Calculated properties

monoclinic HfGeSn₄N₈ (Pm, #6) | SCAN | enthalpy of mixing ΔH_mix from the P21/m end members GeSn₂N₄ and HfSn₂N₄: 23.00 meV/atom